Computed values

| formula | system | theory | remark | energy of reactive adsorption from the gas phase, negative for exothermic adsorption [eV] |
|---|---|---|---|---|
| HF on the unpassivated (111) face of bixbyite-phase In₂O₃ | coverage 0.56 per nm², reacted: split into F (on In) and H (on O), 1 F-H bond opened | RPBE-D3//r²SCAN+rVV10 | not checked against measurements; other products may be lower | -1.70 |